Computed values

## amorphous Se62As27Te10.9
a learned potential results
mass density ρm: 4.424 g/cm³
total atomic number density: 32.02 atoms/nm³
mean coordination number: 2.286

## amorphous Ni65P21Co8B6
r²SCAN results
remark: a learned potential made the glass
material density: 7.846 g/cm³
mean coordination number: 11.4
average distance between bonded atoms: 2.425 Å
E_form: -0.287 eV atom⁻¹

## amorphous Al2O3-HfO2-SiO2 (molar ratio 22.7:44.2:33.1)
r2SCAN+rVV10 results
remark: a learned potential made the glass
material density: 5.466 g/cm³
Young's modulus (Y): 134 GPa
average coordination number of the cations: 5.10
average distance between bonded atoms: 1.915 Å
E_form: -3.31 eV atom⁻¹

## amorphous ZrO2-SiO2-SrO (molar ratio 84:11:5)
r2SCAN+rVV10 results
remark: a learned potential made the glass
material density: 5.053 g/cm³
Young's modulus (Y): 120 GPa
average coordination number of the cations: 6.23
average distance between bonded atoms: 2.128 Å
E_form: -3.56 eV atom⁻¹

## amorphous Si oxynitride with 33% N
r2SCAN+rVV10 results
remark: a learned potential made the glass
material density: 2.479 g/cm³
Young's modulus (Y): 117 GPa
average coordination number of the cations: 4.00
average distance between bonded atoms: 1.671 Å
E_form: -2.22 eV atom⁻¹

## amorphous Ta2O5-TiO2-Al2O3 (molar ratio 48.1:47.3:4.6)
r2SCAN+rVV10 results
remark: a learned potential made the glass
material density: 6.439 g/cm³
Young's modulus (Y): 99.2 GPa
average coordination number of the cations: 5.51
average distance between bonded atoms: 1.937 Å
E_form: -3.10 eV atom⁻¹

## amorphous S49As33Sb18
a learned potential results
mass density ρm: 3.686 g/cm³
total atomic number density: 35.60 atoms/nm³
mean coordination number: 2.528

## amorphous Al2O3-La2O3-Sc2O3-SiO2 (molar ratio 43.5:17.4:13:26.1)
a learned potential results
mass density ρm: 3.773 g/cm³
total atomic number density: 75.56 atoms/nm³
average coordination number of the cations: 5.046